DFT results

Calculations on L12 Al₃Lu (element: Al) with PBEsol, harmonic yield a PBEsol rms displacement of Al along one axis at 298 K of 0.083 Å.